SrK₄Se₂F₂ (space group No. 123), +2.4% strain applied along the [001] axis | PBE0@PBE | theoretical smallest direct gap 2.984 eV
Ni₅Hf (space group No. 216) | DFT (PBEsol) | volume 11.9 Å³/atom
NiRbI₃ (space group No. 194) | PBEsol0 | largest spin moment on one atom 1.506 μB
MnTe (space group No. 166) | MS2 | net moment 0.00 μB/atom
PtNbS₄, 2D slab, in-plane εxx = εyy = +4.8% | GFN1-xTB (tight binding) | energy relative to the unstrained cell 28.45 meV/atom | mean in-plane stress, positive in tension 2.601 N/m
ZnCdSeTe (space group No. 160) | HSE06@PBE | theoretical smallest direct gap 1.378 eV
TaCuO₃ (space group No. 167) | DFT-LDA | volume 10.6 Å³/atom
TiZrSi2O8 (space group I-4m2) | DFT (PBE) | hole mass (harmonic mean over directions) 2.266 m_e
InScSi₂O₇ (space group No. 5) | DFT (PBEsol) | energy of formation -2.81 eV/atom
ZnPt₂La (space group No. 194) | MACE-MPA-0 (machine-learned potential) | bulk modulus 125 GPa
Ga5PSb4 (space group P4/mmm), at 6 GPa | rev-vdW-DF2 | volume 20.1 Å³/atom
ScB₄N₅ (space group No. 160) | DFT (PBEsol) | mean electron mass 2.66 m_e
MnRb₂Te₂ (space group No. 72) | mBJ | largest spin moment on one atom 4.321 μB
YZnGaO4 (space group R3m) | DFT (PBEsol) | theoretical band gap 2.33 eV
Hf3ZrNb2N6 (space group P3m1) | PET-OMat-S (machine-learned potential) | bulk modulus 253 GPa
Mg2Pb (space group Fm-3m) | AM05 (remark: doubtful) | density of states within about 0.2 eV of the Fermi level 0.122 states/eV per atom